DFT results

Task: estimate the BLYP result for a neutral O vacancy (site 2 of 3) in ScVP₂O₈ (C2/m, #12) (36-atom cell, μi = μi(pure element)) (remark: doubtful: it includes the strain energy of another functional's geometry).
Answer: formation energy 3.7 eV

Q: What does PBEsol give for a neutral W-on-Te antisite (site 1 of 3) in ordered WSe₀.₅Te₁.₅ (P3̄m1, #164) (48-atom simulation cell) (remark: doubtful)?
A: The net spin moment of the cell is 0.000 μB and the largest spin moment on one atom is 0.000 μB.

Task: estimate the HSE06 result for Ga replacing Zn (site 1 of 2) in ordered Cd₀.₂Zn₀.₈O (I4̄m2, #119) (1 out of 20).
Answer: computed widest gap near the Fermi level 1.696 eV and computed gap between filled and empty levels 0.000 eV

Q: What does r²SCAN give for ordered Ba₀.₂₅Sr₀.₇₅RhCoSn₂ (I4mm, #107)?
A: The computed band gap is 0.0 eV.

Q: What does PET-OMAD-S+D3(BJ) (machine-learned potential) give for Sn replacing Al (site 1 of 4) in Ga₂Al₂NP₃ (Pm, #6) (1 out of 8)?
A: The substitution energy is 1.1 eV.

Task: estimate the PBEsol result for Sc₅PS₄ (Immm, #71).
Answer: bulk modulus 108 GPa

Q: What does LDA give for the (100) face of Au₈In (C2/m, #12) (d_slab = 12.9 Å)?
A: The work function is 5.0 eV.

Q: What does N12 give for ordered In₀.₅Al₀.₅Sb₀.₅As₀.₅ (P3m1, #156) (remark: doubtful: it includes the strain energy of another functional's geometry)?
A: The formation energy is -0.1 eV per atom.

Q: What does LDA give for the (110) face of Ti₄VGa₅ (P4/mmm, #123) (d_slab = 7.7 Å) (remark: doubtful: it includes the strain energy of another functional's geometry)?
A: The surface energy is 1.8 J/m².

Task: estimate the PBEsol result for Se (Pm3̄m, #221).
Answer: density of states within about 0.4 eV of the Fermi level 0.501 states/eV per atom

Q: What does r²SCAN give for the (112̄0) face of Ru₂CoNi (R3̄m, #166) (d_slab = 3.9 Å)?
A: The computed band gap is 0.0 eV.

Task: estimate the HSE06 result for a (100) film of SrAg₂GaS₄ (thickness: approx. 10 Å, indexing: ordered cell).
Answer: density of states within about 0.2 eV of the Fermi level 0.315 states/eV per atom

Task: estimate the v2-sregTM result for the (101) face of tetragonal rutile SnO₂ (d_slab = 13.3 Å).
Answer: ionization potential 7.3 eV
As measured, SnO2 (P42/mnm) has an ionisation energy of 7.9 eV (valence band maximum relative to vacuum).

Task: estimate the PBEsol result for W₄Ta₃Mo₉ (Pm3̄m, #221).
Answer: density of states within about 0.4 eV of the Fermi level 0.449 states/eV per atom and energy of mixing from WMo3 and WTa3 in the Fm-3m structure -95.80 meV/atom

Q: What does HSE06 give for Fe substituting for Ni in Ni2SiO4 (Fd-3m) (1 in 8)?
A: The lattice constant a is 8.070 Å, the mean distance from the doped site to its 6 nearest neighbours is 2.102 Å and the change in volume per atom is 0.872 %.

Task: estimate the r²SCAN result for the (100) face of MgAg₂TiS₄ (I4̄, #82) (d_slab = 8.5 Å).
Answer: electron affinity 4.8 eV

Q: What does mBEEF give for Ge replacing Si in Ba₃Ga₃Si₂NbO₁₄ (P321, #150) (1 out of 4) (remark: doubtful: it includes the strain energy of another functional's geometry)?
A: The substitution energy is 3.6 eV.

Q: What does HSE06 give for the (010) face of MoAs₂ (C2/m, #12) (d_slab = 8.2 Å)?
A: The computed band gap is 0.0 eV.
As measured, bulk MoAs2 (C2/m) has a band gap of 0 eV (a metal, no gap).

Q: What does HSE06 give for vanadium replacing Bi in Bi₂Si₃O₉ (P6₃/m, #176) (1 out of 4)?
A: The computed gap between filled and empty levels is 3.183 eV, the net spin moment of the cell is 2 μB and the largest spin moment on one atom is 1.864 μB.

Q: What does HSE06 give for SrIr₂Ge₂ (I4/mmm, #139) (remark: doubtful: it includes the strain energy of another functional's geometry)?
A: The formation energy is -0.8 eV per atom.

Task: estimate the vdW-DF3-opt2 result for CaLa₂Zn₃ (P4/mmm, #123).
Answer: volume 25 Å³ per atom

Task: estimate the PBEsol result for the (110) face of MnN (I4/m, #87) (d_slab = 10.5 Å).
Answer: computed band gap 0.0 eV

Q: What does AM05 give for the (010) face of Hf₆In₅Sb (Cmmm, #65) (d_slab = 6.6 Å) (remark: doubtful: it includes the strain energy of another functional's geometry)?
A: The surface energy is 1.5 J/m².

Q: What does HSE06 give for the (110) surface of MnFe3CoNi (P4mm) (5.2 Å film)?
A: The density of states within about 0.2 eV of the Fermi level is 0.233 states/eV per atom, the spin polarisation near the Fermi level is -15.45 % and the largest spin moment on one atom is 4.018 μB.

Q: What does r2SCAN+D3(BJ)-ATM give for the (100) face of Ag₈In (I4/mmm, #139) (d_slab = 13.0 Å)?
A: The density of states within about 0.2 eV of the Fermi level is 0.286 states/eV per atom.

Q: What does optPBE-vdW give for Hf substituting for Ti in TiNi2Sn (Fm-3m) (1 in 8)?
A: The substitution energy is -0.1 eV.

Task: estimate the r2SCAN+D3(BJ)-ATM+SOC result for Ru₂PtCuAl₂ (Cmmm, #65).
Answer: formation energy -0.5 eV per atom

Task: estimate the HSE06 result for TaNb₂ (Cmmm, #65) (remark: doubtful: it includes the strain energy of another functional's geometry).
Answer: formation energy 0.0 eV per atom

Q: What does r²SCAN give for a neutral C vacancy (next to 3 Nb and 3 Ti) in Ti3Nb2Al2C3 (R-3m) (40-atom cell)?
A: The mean outward shift of the defect site's first shell of neighbours is 0.059 Å and the largest shift of a host atom is 0.082 Å.

Task: estimate the DSH result for C replacing S (4-fold site) in Bi₂OS₂ (P4/nmm, #129) (with 25% carbon) (remark: doubtful: the moment doesn't fit the electron count, so bands are partly filled on this k-mesh).
Answer: computed gap between filled and empty levels 0.000 eV, net spin moment of the cell 1.75 μB and largest spin moment on one atom 1.167 μB

Q: What does r²SCAN give for the (100) surface of MnFeAl2 (I-4m2) (7.2 Å film)?
A: The work function is 4.4 eV.

Q: What does r²SCAN give for Bi replacing Si in beta-K2SO4-type Ba₂SiO₄ (1 out of 4)?
A: The net spin moment of the cell is 1 μB and the largest spin moment on one atom is 0.332 μB.